With DFT (r2SCAN), we obtain for Zn3Au4Ca2Ge (P-4m2) an average volume of calcium atoms by Bader partitioning of 14.7 Å^3, an average volume of gold atoms by Bader partitioning of 26.9 Å^3, an average volume of zinc atoms by Bader partitioning of 15.2 Å^3 and an average volume of germanium atoms by Bader partitioning of 19.3 Å^3.
With r²SCAN+rVV10, we obtain for TaRb2Cl4F2 (C2/m) an average volume of rubidium atoms by Bader partitioning of 26.5 Å^3, an average volume of tantalum atoms by Bader partitioning of 11.6 Å^3, an average volume of chlorine atoms by Bader partitioning of 31.4 Å^3 and an average volume of fluorine atoms by Bader partitioning of 17.3 Å^3.
With DFT (r2SCAN), we obtain for HoDy2Rb3O6 (C2/m) an average volume of rubidium atoms by Bader partitioning of 22.8 Å^3, an average volume of dysprosium atoms by Bader partitioning of 13.9 Å^3, an average volume of holmium atoms by Bader partitioning of 13.5 Å^3 and an average volume of oxygen atoms by Bader partitioning of 15.7 Å^3.
With DFT (r2SCAN), we obtain for MnNb2 (I4/mmm) an average volume of niobium atoms by Bader partitioning of 16.0 Å^3 and an average volume of manganese atoms by Bader partitioning of 14.8 Å^3.
Calculations on C13H10N4S (C2/c) with r²SCAN+rVV10 yield an average volume of carbon atoms by Bader partitioning of 10.7 Å^3, an average volume of hydrogen atoms by Bader partitioning of 6.4 Å^3, an average volume of nitrogen atoms by Bader partitioning of 11.3 Å^3 and an average volume of sulfur atoms by Bader partitioning of 31.7 Å^3.
With DFT (r2SCAN), we obtain for RhCo5S8 (F-43m) an average volume of cobalt atoms by Bader partitioning of 9.8 Å^3, an average volume of rhodium atoms by Bader partitioning of 18.2 Å^3 and an average volume of sulfur atoms by Bader partitioning of 18.0 Å^3.
With r²SCAN+rVV10, we obtain for C10H8Cl3N3OS (P-1) an average volume of carbon atoms by Bader partitioning of 8.0 Å^3, an average volume of hydrogen atoms by Bader partitioning of 6.7 Å^3, an average volume of oxygen atoms by Bader partitioning of 13.7 Å^3, an average volume of nitrogen atoms by Bader partitioning of 14.2 Å^3, an average volume of sulfur atoms by Bader partitioning of 18.7 Å^3 and an average volume of chlorine atoms by Bader partitioning of 27.8 Å^3.
Calculations on CaB2N2H10 (C2) with r²SCAN+rVV10 yield an average volume of calcium atoms by Bader partitioning of 12.6 Å^3, an average volume of boron atoms by Bader partitioning of 2.9 Å^3, an average volume of nitrogen atoms by Bader partitioning of 15.3 Å^3 and an average volume of hydrogen atoms by Bader partitioning of 7.1 Å^3.
With DFT (r2SCAN), we obtain for NiCo3Sc4 (P4/mmm) an average volume of scandium atoms by Bader partitioning of 10.8 Å^3, an average volume of cobalt atoms by Bader partitioning of 20.3 Å^3 and an average volume of nickel atoms by Bader partitioning of 20.8 Å^3.
Calculations on SnCu3La2Ge4 (P-4m2) with DFT (r2SCAN) yield an average volume of lanthanum atoms by Bader partitioning of 22.3 Å^3, an average volume of copper atoms by Bader partitioning of 15.3 Å^3, an average volume of tin atoms by Bader partitioning of 22.6 Å^3 and an average volume of germanium atoms by Bader partitioning of 21.0 Å^3.
Calculations on CrAlY2O6 (P21/c) with r²SCAN+U yield an average volume of yttrium atoms by Bader partitioning of 11.8 Å^3, an average volume of aluminum atoms by Bader partitioning of 3.1 Å^3, an average volume of chromium atoms by Bader partitioning of 7.4 Å^3 and an average volume of oxygen atoms by Bader partitioning of 11.9 Å^3.
With DFT (r2SCAN), we obtain for Co2Ca3Ge7 (Cmmm) an average volume of calcium atoms by Bader partitioning of 13.2 Å^3, an average volume of cobalt atoms by Bader partitioning of 15.0 Å^3 and an average volume of germanium atoms by Bader partitioning of 22.0 Å^3.
Calculations on Mg4Ca8Ba (I4/mmm) with DFT (r2SCAN) yield an average volume of barium atoms by Bader partitioning of 40.1 Å^3, an average volume of calcium atoms by Bader partitioning of 25.5 Å^3 and an average volume of magnesium atoms by Bader partitioning of 62.4 Å^3.
With DFT (r2SCAN), we obtain for Al4Ni5Fe (P4/mmm) an average volume of iron atoms by Bader partitioning of 10.8 Å^3, an average volume of nickel atoms by Bader partitioning of 16.6 Å^3 and an average volume of aluminum atoms by Bader partitioning of 5.8 Å^3.
With DFT (r2SCAN), we obtain for MnCr5Ta6 (Immm) an average volume of tantalum atoms by Bader partitioning of 16.0 Å^3, an average volume of chromium atoms by Bader partitioning of 13.3 Å^3 and an average volume of manganese atoms by Bader partitioning of 14.4 Å^3.
With DFT (r2SCAN), we obtain for Sn4Ni2Co (C2/m) an average volume of cobalt atoms by Bader partitioning of 14.1 Å^3, an average volume of nickel atoms by Bader partitioning of 13.5 Å^3 and an average volume of tin atoms by Bader partitioning of 20.6 Å^3.
Calculations on RhNi5Mg6 (Cmmm) with DFT (r2SCAN) yield an average volume of magnesium atoms by Bader partitioning of 5.3 Å^3, an average volume of nickel atoms by Bader partitioning of 21.6 Å^3 and an average volume of rhodium atoms by Bader partitioning of 26.5 Å^3.
With DFT (r2SCAN), we obtain for V5S8 (C2/m) an average volume of vanadium atoms by Bader partitioning of 9.3 Å^3 and an average volume of sulfur atoms by Bader partitioning of 22.4 Å^3.
Calculations on Au2Mg3Ba4 (C2/m) with DFT (r2SCAN) yield an average volume of barium atoms by Bader partitioning of 38.6 Å^3, an average volume of magnesium atoms by Bader partitioning of 25.8 Å^3 and an average volume of gold atoms by Bader partitioning of 46.5 Å^3.
Calculations on ZnPt3Ni12 (P4/mmm) with DFT (r2SCAN) yield an average volume of nickel atoms by Bader partitioning of 10.5 Å^3, an average volume of platinum atoms by Bader partitioning of 16.6 Å^3 and an average volume of zinc atoms by Bader partitioning of 10.6 Å^3.
Calculations on Al2CaSi2 (P63/mmc) with DFT (r2SCAN) yield an average volume of calcium atoms by Bader partitioning of 14.6 Å^3, an average volume of aluminum atoms by Bader partitioning of 8.4 Å^3 and an average volume of silicon atoms by Bader partitioning of 37.1 Å^3.
Calculations on Sr3AlP3 (Cmce) with r²SCAN+rVV10 yield an average volume of strontium atoms by Bader partitioning of 20.3 Å^3, an average volume of aluminum atoms by Bader partitioning of 6.2 Å^3 and an average volume of phosphorus atoms by Bader partitioning of 39.5 Å^3.
Calculations on IrKAsO6 (P312) with DFT (r2SCAN) yield an average volume of potassium atoms by Bader partitioning of 20.6 Å^3, an average volume of iridium atoms by Bader partitioning of 11.0 Å^3, an average volume of arsenic atoms by Bader partitioning of 6.1 Å^3 and an average volume of oxygen atoms by Bader partitioning of 14.6 Å^3.
Calculations on KNa2Tl3I6 (C2/m) with r²SCAN+rVV10 yield an average volume of potassium atoms by Bader partitioning of 21.7 Å^3, an average volume of sodium atoms by Bader partitioning of 10.7 Å^3, an average volume of thallium atoms by Bader partitioning of 33.9 Å^3 and an average volume of iodine atoms by Bader partitioning of 54.2 Å^3.